DFT results

Compound  System  Functional  Remark  Substitution energy (Ru taken from solid Ru, Si returned to solid Si) [eV]  Segregation energy (from the like site 5.4 Å deep, negative if this site is favored) [eV]
Ru substituted for one Si atom in the top plane of the Si-terminated C49-TiSi2(021) surface  a < c < b, Ru relaxes to an off-lattice position  RPBE on rescaled rev-vdW-DF2 geometries  the same calculation in rev-vdW-DF2 missed its lab check on pure metals; the real surface would probably be partly covered by its own adatoms  0.96  -0.14